Computed values

| compound | case | theory | remark | result |
|---|---|---|---|---|
| (0001)-oriented β-Si3N4 with surface concentrations of 6.0 × 10¹⁴ NH2/cm² and 6.0 × 10¹⁴ NH/cm² | O atom (in C2F3O2, which has no bond to the surface; bonded to C; accepting an H bond from N; one of 2 alike) of reacted CF3COOH (split into C2F3O2 (with no bond to the surface) and H (on N)), θ = 0.67 nm⁻² | r2SCAN on r2SCAN+rVV10 geometries | other products may be lower | initial-state Bader charge of O (no core hole) -1.22 e; Q_Bader of O (final state, incl. core-hole charge) -0.69 e; number of electrons gained by the adsorbate on core-hole formation from Bader analysis, which overestimates the charge transfer 0.14; full span of initial-state O 1s XPS shifts within the set of like atoms (highest − lowest) 0.19 eV |
| hexagonal germanium(IV) oxide | substitutional boron impurity at the germanium site, q = -1 | r²SCAN | - | average Bader charge of 4 O atoms 1.5 Å from the defect center -1.38 e; average Bader charge of 4 Ge atoms 2.9 Å from the defect center 2.51 e; average Bader charge of 2 O atoms 3.3 Å from the defect center -1.26 e; O Bader charge (one atom, 3.4 Å from the defect center) -1.26 e; O Bader charge (one atom, 3.5 Å from the defect center) -1.26 e; average Bader charge of 2 O atoms 3.6 Å from the defect center -1.26 e |